First-principles data

We ran r2SCAN+rVV10 on BaSn₃ in P6₃/mmc and found that its bulk modulus is 35 GPa.
We ran r2SCAN meta-GGA on Ge₃Se₅ in P-3m1 and found that its bulk modulus is 29 GPa.
When Li4Ni(PO4)2 in P21/c is calculated with r2SCAN+U, the bulk modulus is 47 GPa.
When NdMo₆O₂S₆ in R-3 is calculated with r2SCAN meta-GGA, the bulk modulus is 106 GPa.